Calculated properties

At the transition-state theory on r²SCAN+rVV10 (no better than guessing on published processes) level, the initial uptake of GeH4 with no inhibitor on bare Si(100), with buckled dimers (p(2×2)) versus amorphous Si2N2O with 1.7 NH2, 3.4 OH and 3.4 NH per nm² (precursor at 10 Pa) (remark: this method missed its lab check on sticking probabilities; first steps on ideal surfaces, not a film's selectivity; one patch of a glass that a learned potential made; the slab has a lower form; this approach missed its lab check on selectivity; uptake on bare Si may be too low) shows a log10[r_uptake(bare Si)/r_uptake(Si₂N₂O)] at 400 °C of 11.4, a log10[r_uptake(bare Si)/r_uptake(Si₂N₂O)] at 500 °C of 10.0 and a log10[r_uptake(bare Si)/r_uptake(Si₂N₂O)] at 600 °C of 8.6.